Simulation summary

r2SCAN+rVV10 run on Ru monomer on Ta(110) with a quarter of the first-layer atoms replaced by Ag (remark: the added element's arrangement is assumed) finished: distance to the nearest Ta atom (at the easiest hop's saddle) = 2.26 Å, height above the clean surface's outermost atom (at the easiest hop's saddle) = 1.72 Å, Bader charge (at the easiest hop's saddle) = -0.66 e, magnitude of its Hirshfeld spin moment (at the easiest hop's saddle) = 0.00 μB
rev-vdW-DF2 run on single O atom adsorbed on the bare Ta-terminated θ-TaN(0001) surface finished: distance to the nearest Ta atom (at its lowest site) = 2.07 Å, height above the clean surface's outermost atom (at its lowest site) = 1.20 Å, Bader charge (at its lowest site) = -1.20 e, magnitude of its Hirshfeld spin moment (at its lowest site) = 0.00 μB